| crystal | system | method | remark | result |
|---|---|---|---|---|
| the gas-phase reaction SiH3Ph → SiH3 + Ph | - | PBE0-D3(BJ) | not checked against measurements | bond dissociation energy at 298 K (as an enthalpy) 392.5 kJ mol⁻¹; reaction entropy at 298 K and 1 bar 169 J/(mol K) |
| the gas-phase reaction AlMe2(OCH2CF3) → AlMe2 + OCH2CF3 | - | ωB97M(2)//PBE0-D3(BJ) | not checked against measurements | bond dissociation energy at 298 K (as an enthalpy) 509.1 kJ mol⁻¹ |
| gas-phase reaction Zr(tBu)4 → Zr(tBu)3 + tBu | - | ωB97M-V//PBE0-D3(BJ) | not checked against measurements | bond dissociation energy at 298 K (as an enthalpy) 261.1 kJ mol⁻¹; reaction Gibbs free energy at 298 K and 1 bar 192 kJ mol⁻¹; reaction Gibbs free energy at 500 K and 1 bar 145 kJ mol⁻¹; reaction Gibbs free energy at 700 K and 1 bar 100 kJ mol⁻¹ |
| gas-phase reaction Ti(NMe2)3(OSiH3) → Ti(NMe2)3 + OSiH3 | - | ωB97M-V//PBE0-D3(BJ) | not checked against measurements; unsure, as CCSD(T) disagrees | bond dissociation energy at 298 K (as an enthalpy) 505.6 kJ mol⁻¹; reaction Gibbs free energy at 298 K and 1 bar 457 kJ mol⁻¹; reaction Gibbs free energy at 500 K and 1 bar 421 kJ mol⁻¹; reaction Gibbs free energy at 700 K and 1 bar 386 kJ mol⁻¹ |
| gas-phase reaction LaMeCl2 → LaCl2 + Me | - | ωB97M(2)//PBE0-D3(BJ) | not checked against measurements | bond dissociation energy at 298 K (as an enthalpy) 271.6 kJ mol⁻¹ |
| gas-phase reaction Ti(MeCp)(OEt)3 → Ti(MeCp)(OEt)2 + OEt | - | PBE0-D3(BJ) | not checked against measurements | bond dissociation energy at 298 K (as an enthalpy) 336.5 kJ mol⁻¹; reaction entropy at 298 K and 1 bar 208 J/(mol K) |
| gas-phase reaction SiF4(thf) → SiF4 + THF | thf: tetrahydrofuran | r2SCAN-D4//PBE0-D3(BJ) | not checked against measurements | bond dissociation energy at 298 K (as an enthalpy) 24.4 kJ mol⁻¹ |
| gas-phase reaction SiH3(OiPr) → SiH3 + OiPr | - | PBE0-D3(BJ) | not checked against measurements | bond dissociation energy at 298 K (as an enthalpy) 437.3 kJ mol⁻¹; reaction entropy at 298 K and 1 bar 158 J/(mol K) |
| gas-phase reaction Si(SiMe3)(NMe2)3 → Si(NMe2)3 + SiMe3 | - | CCSD(T)//PBE0-D3(BJ) | - | bond dissociation energy at 298 K (as an enthalpy) 329.7 kJ mol⁻¹ |
| gas-phase reaction Ti(SiH3)(NMe2)3 → Ti(NMe2)3 + SiH3 | - | PBE0-D3(BJ) | not checked against measurements | bond dissociation energy at 298 K (as an enthalpy) 237.3 kJ mol⁻¹; reaction entropy at 298 K and 1 bar 166 J/(mol K) |
| gas-phase reaction SeMe2 → SeMe + Me | - | ωB97M(2)//PBE0-D3(BJ) | - | bond dissociation energy at 298 K (as an enthalpy) 266.2 kJ mol⁻¹ |
| gas-phase reaction Ca(mmp)2 → Ca(mmp) + mmp | mmp: 1-methoxy-2-methyl-2-propoxo | ωB97M-V//PBE0-D3(BJ) | not checked against measurements | bond dissociation energy at 298 K (as an enthalpy) 467.7 kJ mol⁻¹; reaction Gibbs free energy at 298 K and 1 bar 409 kJ mol⁻¹; reaction Gibbs free energy at 500 K and 1 bar 365 kJ mol⁻¹; reaction Gibbs free energy at 700 K and 1 bar 321 kJ mol⁻¹ |
| gas-phase reaction Zr(NMe2)4(CO) → Zr(NMe2)4 + CO | - | CCSD(T)//PBE0-D3(BJ) | not checked against measurements | bond dissociation energy at 298 K (as an enthalpy) 11.0 kJ mol⁻¹ |
| gas-phase reaction MgCp2(OMe2) → MgCp2 + Me2O | - | ωB97M-V//PBE0-D3(BJ) | not checked against measurements | bond dissociation energy at 298 K (as an enthalpy) 23.0 kJ mol⁻¹; reaction Gibbs free energy at 298 K and 1 bar -17 kJ mol⁻¹; reaction Gibbs free energy at 500 K and 1 bar -46 kJ mol⁻¹; reaction Gibbs free energy at 700 K and 1 bar -75 kJ mol⁻¹ |
| gas-phase reaction AlF3(NMe3) → AlF3 + NMe3 | - | ωB97M(2)//PBE0-D3(BJ) | this method missed its lab check | bond dissociation energy at 298 K (as an enthalpy) 191.5 kJ mol⁻¹ |
| gas-phase reaction GeH3I → GeH2I + H | - | ωB97M(2)//PBE0-D3(BJ) | - | bond dissociation energy at 298 K (as an enthalpy) 343.0 kJ mol⁻¹ |
| the gas-phase reaction NbF5(CO) → NbF5 + CO | - | r2SCAN-D4//PBE0-D3(BJ) | not checked against measurements | bond dissociation energy at 298 K (as an enthalpy) 32.6 kJ mol⁻¹ |
| gas-phase reaction Bi(OEt)3 → Bi(OEt)2 + OEt | - | ωB97M-V//PBE0-D3(BJ) | not checked against measurements | bond dissociation energy at 298 K (as an enthalpy) 266.0 kJ mol⁻¹; reaction Gibbs free energy at 298 K and 1 bar 210 kJ mol⁻¹; reaction Gibbs free energy at 500 K and 1 bar 170 kJ mol⁻¹; reaction Gibbs free energy at 700 K and 1 bar 131 kJ mol⁻¹ |
| gas-phase reaction NbI → Nb + I | - | PBE0-D3(BJ) | not checked against measurements; spin-orbit coupling is treated only roughly | bond dissociation energy at 298 K (as an enthalpy) 298.1 kJ mol⁻¹; reaction entropy at 298 K and 1 bar 90 J/(mol K) |
| the gas-phase reaction GeCl3(Me-amd) → GeCl3 + Me-amd | Me-amd: N,N'-dimethylacetamidinato | ωB97M(2)//PBE0-D3(BJ) | not checked against measurements | bond dissociation energy at 298 K (as an enthalpy) 336.2 kJ mol⁻¹ |
| gas-phase reaction Se(OSiMe3)2 → Se(OSiMe3) + OSiMe3 | - | PBE0-D3(BJ) | not checked against measurements | bond dissociation energy at 298 K (as an enthalpy) 286.8 kJ mol⁻¹; reaction entropy at 298 K and 1 bar 197 J/(mol K) |
| gas-phase reaction AlCl2Br → AlClBr + Cl | - | r2SCAN-D4//PBE0-D3(BJ) | not checked against measurements | bond dissociation energy at 298 K (as an enthalpy) 469.8 kJ mol⁻¹ |
| gas-phase reaction TiCl3(OtBu) → TiCl3 + OtBu | - | PBE0-D3(BJ) | not checked against measurements | bond dissociation energy at 298 K (as an enthalpy) 392.9 kJ mol⁻¹; reaction entropy at 298 K and 1 bar 171 J/(mol K) |
| the gas-phase reaction Si(iPr)F3 → SiF3 + iPr | - | ωB97M-V//PBE0-D3(BJ) | - | bond dissociation energy at 298 K (as an enthalpy) 398.8 kJ mol⁻¹; reaction Gibbs free energy at 298 K and 1 bar 342 kJ mol⁻¹; reaction Gibbs free energy at 500 K and 1 bar 303 kJ mol⁻¹; reaction Gibbs free energy at 700 K and 1 bar 265 kJ mol⁻¹ |